| Crystal | Case | Method | Remark | IR intensity per cell from the dynamic dipole normal to the surface [km/mol] |
|---|---|---|---|---|
| α-cristobalite SiO₂(101) surface with 4.9 single silanol groups per nm² | band of the O-H stretch of OH bonded to Hf and Si (one mode per cell) at the reacting site after the step Hf-O-H* + SiMe3(NMe2) → Hf-O-SiMe3* + HNMe2 (earlier: HfCl4 binds at O-H and loses Cl as HCl, then H2O replaces the grafted group's Cl with OH, releasing HCl (three times)), 1.6 nm² supercell | PBEsol | not checked against measurements; another conformer than in r2SCAN+rVV10; a dipole slope is far from the other methods'; the product may have lower forms | 20 |